1. OH-terminated α-Al<sub>2</sub>O<sub>3</sub>(0001) with 15.3 bridging OH nm⁻², band of the bend of OH bonded to two Al (the highest in wavenumber of 4 such; one mode per cell) at the reacting site after the step O-H* + MoOCl4 → O-MoOCl3* + HCl, 1.4 nm² cell: rev-vdW-DF2 (remark: such values missed their lab check in r2SCAN+rVV10; the product may have lower forms) harmonic vibrational frequency 971 1/cm
2. diamond cubic Si [Fd-3m], interstitial H next to interstitial H, charge 0, nearly D2d symmetry: RPBE at r²SCAN's lattice d(H–H) at the defect (64-site cell, 1 k-point) 0.776 Å
3. gas-phase dissociative ionization e⁻ + TeH(SiMe3) → Te(SiMe3)⁺ + H + 2 e⁻: B2GP-PLYP-D3(BJ)//ωB97X-D3(BJ) (remark: not checked against measurements) thermochemical onset at 0 K 10.53 eV
4. amorphous InGaZnO4 of low density (5.24 g/cm³), O atom (neighbours Ga at 1.85 Å (which has 4 O), Zn at 1.91 Å (3 O), Zn at 2.06 Å (4 O), Zn at 2.08 Å (3 O); 3.04 Å from the defect) at an O vacancy (charge 0; the missing O was bonded to 1 Ga and 3 Zn; nearest metals Ga at 1.6 Å, Zn at 1.7 Å, Zn at 2.5 Å, Zn at 2.6 Å and Zn at 3.7 Å): HSE06 ΔSCF on r²SCAN geometries (remark: not checked against measurements; a learned potential made the glass) core-electron binding energy shift ΔCEBE of O 1s from the O mean in the defect-free film 0.60 eV